First-principles data

At the vdW-DF-cx level, rhombohedral arsenic trisulfide (R-3m, No. 166) shows a density of 4.08 g/cm^3 and an energy relative to competing phases of 18 meV atom⁻¹. In experiments on As2S3 (orpiment, P21/c), the density is 3.49 g/cm³ (from X-ray cell).

At the r2SCAN+rVV10 level, monoclinic As2Ca3CdS2Zn (P21/m, No. 11) shows a density of 4.18 g/cm^3, an energy relative to competing phases of 27 meV atom⁻¹ and a cohesive energy of 3.94 eV atom⁻¹.

According to r2SCAN meta-GGA, orthorhombic niobium pentoxide (Pnma, No. 62) has a density of 4.48 g/cm^3, an energy relative to competing phases of 87 meV atom⁻¹ and a cohesive energy of 6.67 eV atom⁻¹. Measurements on Nb2O5 (phase not stated) find a density of 4.7 g/cm³ and a cohesive energy of 6.79 eV per atom.

According to r2SCAN+rVV10, tetragonal Ba6O15Ti4 (P4/nmm, No. 129) has a density of 5.91 g/cm^3, an energy relative to competing phases of 19 meV atom⁻¹ and a cohesive energy of 6.30 eV atom⁻¹.

At the r2SCAN meta-GGA level, monoclinic Ag2As3O12TlZn2 (C2/c, No. 15) shows a density of 6.39 g/cm^3, an energy relative to competing phases of -17 meV atom⁻¹ and a cohesive energy of 3.89 eV atom⁻¹.

At the r2SCAN+D4 level, Au (Cmcm) shows a density of 18.60 g/cm^3 and a density of states at the Fermi energy of 0.279 per eV per atom. In experiments on Au (Fm-3m), the density is 19.32 g/cm³ (cast).

According to r2SCAN+rVV10, tetragonal As2Ge3TeZn2 (P-4m2, No. 115) has a density of 5.47 g/cm^3, an energy relative to competing phases of 33 meV atom⁻¹ and a cohesive energy of 3.23 eV atom⁻¹.

According to r2SCAN+U, tetragonal Ba5Mn4O21Y8 (I4/m, No. 87) has a density of 5.86 g/cm^3 and an energy relative to competing phases of -1 meV atom⁻¹.

According to r2SCAN+rVV10, monoclinic As3LiSi2 (Cc, No. 9) has a density of 3.77 g/cm^3, an energy relative to competing phases of 31 meV atom⁻¹ and a cohesive energy of 3.66 eV atom⁻¹.

At the r2SCAN+U level, LiMgVO4 (I-4) shows a density of 2.67 g/cm^3 and an energy relative to competing phases of 100 meV atom⁻¹.

At the r2SCAN+rVV10 level, tetragonal Al2S10Si3Sr (P4/mcc, No. 124) shows a density of 2.29 g/cm^3, an energy relative to competing phases of 36 meV atom⁻¹ and a cohesive energy of 4.55 eV atom⁻¹.

At the r2SCAN meta-GGA level, rhombohedral Fe2Pd3 (R-3m, No. 166) shows a density of 10.21 g/cm^3, an energy relative to competing phases of 69 meV atom⁻¹, a cohesive energy of 4.40 eV atom⁻¹ and a density of states at the Fermi energy of 0.66 per eV per atom.